Q: What does ωB97X-D3(BJ) give for the gas-phase formation of W(CH₃O)Br₄ and HBr from WBr₅ and CH₃OH by protonolysis?
A: The W-Br distance (reacting bond in the first reactant) is 2.39 Å, the W-Br Mayer bond order (reacting bond in the first reactant) is 1.20, the Hirshfeld charge on the W in the first reactant is 0.39 e, the H-O distance (reacting bond in the second reactant) is 0.96 Å and the H-O Mayer bond order (reacting bond in the second reactant) is 0.98.